We ran r²SCAN on Cd migration by the interstitial mechanism in WN [Pm-3m] and found that its net atomic charge of Cd from Bader analysis, lowest-energy state is 0.85 e, its local magnetic moment on Cd in the most stable configuration is 0 Bohr magnetons, its relaxation volume in the lowest-energy state is 13.3 Å^3 and its nearest cadmium-nitrogen separation in the lowest-energy state is 2.16 Å. We ran r²SCAN on P on Te's site in zinc-blende CdTe [F-43m] (charge -1) and found that its average net Bader charge of 4 cadmium atoms at a distance of 2.5 Å from the defect centre is 0.60 e and its average net Bader charge of 12 tellurium atoms at a distance of 4.6 Å from the defect centre is -0.60 e. We ran r²SCAN on interstitial Cd (Cd_i) diffusion in tetragonal dimolybdenum nitride (Mo2N) [I4_1/amd] and found that its QTAIM (Bader) net atomic charge of Cd at the saddle point is 0.08 e, its m_Cd at the TS is 0 Bohr magnetons, its relaxation volume ΔV_rel at the transition state is 26.4 Å^3, its closest Cd-Mo contact in the saddle-point configuration is 2.38 Å and its closest Cd-N contact in the saddle-point configuration is 2.46 Å. We ran r²SCAN on the Sn_In–Cd_In complex in indium phosphide (InP) (charge 0, atom: Cd with 4 P at 2.54 to 2.58 Å, part of the defect) and found that its ground-state q_Bader(Cd) is 0.60 e. When Cd diffusion via vacancies in hexagonal titanium silicon carbide (Ti3SiC2) [P6_3/mmc] (substituting for Si, as a complex with a vacant Si site) is calculated with r²SCAN, the QTAIM (Bader) net atomic charge of Cd at the saddle point is -0.89 e, the m_Cd at the TS is 0 Bohr magnetons, the relaxation volume ΔV_rel at the transition state is 9.0 Å^3, the closest Cd-Si contact in the saddle-point configuration is 2.53 Å, the closest Cd-Ti contact in the saddle-point configuration is 2.56 Å and the closest Cd-C contact in the saddle-point configuration is 3.25 Å.